Simulation summary

Compound & Symmetry & Functional & Atomic volume [Å3/atom] \\
\hline
cubic NdCoSi & No. 198 & r2SCAN+rVV10 & 18.8 \\